First-principles data

| Crystal | System | Functional | Remark | Enthalpy at 298 K relative to the separated reactants [kJ/mol] |
|---|---|---|---|---|
| prereaction complex for the ligand exchange SiH2I2(g) + AlH3(g) → SiH3I(g) + AlH2I(g) | total electron spin 0 | PW6B95-D3(BJ)//ωB97X-D3(BJ) | not checked against measurements | -38.8 |
| the product complex of the gas-phase silylation HfCl4 + SiH2Cl2 → Hf(SiHCl2)Cl3 + HCl | singlet | r2SCAN-D4//ωB97X-D3(BJ) | not checked against measurements | 166.1 |
| product complex of the gas-phase ligand exchange Ru(C2H5)Cp(CO)2 + AlCl3 → RuCpCl(CO)2 + Al(C2H5)Cl2 | total electron spin 0 | PW6B95-D3(BJ)//ωB97X-D3(BJ) | not checked against measurements | -76.3 |
| encounter complex of IrCl(CO)3 and SiH2 preceding the gas-phase insertion that yields Ir(SiH2Cl)(CO)3 | total electron spin 0 | PBE0-D3(BJ)//ωB97X-D3(BJ) | not checked against measurements | -172.3 |